Simulation summary

r²SCAN + spin-orbit coupling predicts that Zr2Ru3Sb2 in R3m, no. 160 has an energy separation between the VBM and the split-off band of 0.11 eV, an energy separation of the spin-split valence bands of 0.00 meV, an α (VB spin splitting) of 0.05 eV Å and a conduction-electron spin splitting of 17 meV. r²SCAN + spin-orbit coupling gives ordered Sr0.25Ca0.75Te in Cmmm, no. 65 an energy separation between the VBM and the split-off band of 0.87 eV, an energy separation of the spin-split valence bands of 0.00 meV, an α (VB spin splitting) of 0.00 eV Å, a conduction-electron spin splitting of 0.00 meV and a spin-splitting parameter α of the conduction band of 0.00 eV Å. r²SCAN + spin-orbit coupling predicts that strontium hexafluorosilicate in Fm-3m, no. 225 has an energy separation between the VBM and the split-off band of 0.033 eV, an energy separation of the spin-split valence bands of 0.00 meV, an α (VB spin splitting) of 0.00 eV Å, a conduction-electron spin splitting of 0.00 meV and a spin-splitting parameter α of the conduction band of 0.00 eV Å. r²SCAN + spin-orbit coupling predicts that Ca5CdSe6 in C2/m has an energy separation between the VBM and the split-off band of 0.41 eV, an energy separation of the spin-split valence bands of 0.00 meV, an α (VB spin splitting) of 0.00 eV Å, a conduction-electron spin splitting of 0.00 meV and a spin-splitting parameter α of the conduction band of 0.00 eV Å. r²SCAN + spin-orbit coupling predicts that Hf2Rh2SbAs in Pm, no. 6 has an energy separation between the VBM and the split-off band of 0.056 eV, an energy separation of the spin-split valence bands of 13 meV, an α (VB spin splitting) of 0.21 eV Å and a conduction-electron spin splitting of 0.00 meV. r²SCAN + spin-orbit coupling predicts that CaAl2Si2-type BaCd2As2 has an energy separation between the VBM and the split-off band of 0.28 eV, an energy separation of the spin-split valence bands of 0.00 meV, an α (VB spin splitting) of 0.00 eV Å, a conduction-electron spin splitting of 0.00 meV and a spin-splitting parameter α of the conduction band of 0.00 eV Å. r²SCAN + spin-orbit coupling gives CdGa2Se2S2 in C2, no. 5 an energy separation between the VBM and the split-off band of 0.25 eV, an energy separation of the spin-split valence bands of 0.00 meV, an α (VB spin splitting) of 0.17 eV Å, a conduction-electron spin splitting of 0.00 meV and a spin-splitting parameter α of the conduction band of 0.13 eV Å. r²SCAN + spin-orbit coupling predicts that ZnBeTe2 in Pna21, no. 33 has an energy separation between the VBM and the split-off band of 0.91 eV, an energy separation of the spin-split valence bands of 0.00 meV, a conduction-electron spin splitting of 0.00 meV and a spin-splitting parameter α of the conduction band of 0.23 eV Å. r²SCAN + spin-orbit coupling predicts that CaAgSb in F-43m, no. 216 has an energy separation between the VBM and the split-off band of 0.57 eV, an energy separation of the spin-split valence bands of 0.00 meV, a conduction-electron spin splitting of 7 meV and a spin-splitting parameter α of the conduction band of 0.24 eV Å. r²SCAN + spin-orbit coupling predicts that Sc2Se3 in C2/m has an energy separation between the VBM and the split-off band of 0.44 eV, an energy separation of the spin-split valence bands of 0.00 meV, an α (VB spin splitting) of 0.00 eV Å, a conduction-electron spin splitting of 0.00 meV and a spin-splitting parameter α of the conduction band of 0.00 eV Å. r²SCAN + spin-orbit coupling predicts that Ca6TiO8 in Fm-3m, no. 225 has an energy separation between the VBM and the split-off band of 0.039 eV, an energy separation of the spin-split valence bands of 0.00 meV, an α (VB spin splitting) of 0.00 eV Å, a CB split-off energy of 0.023 eV and a conduction-electron spin splitting of 0.00 meV. r²SCAN + spin-orbit coupling predicts that ordered Cd0.75Zn0.25Te in P-43m, no. 215 has an energy separation between the VBM and the split-off band of 0.84 eV, an energy separation of the spin-split valence bands of 0.00 meV and a conduction-electron spin splitting of 0.00 meV.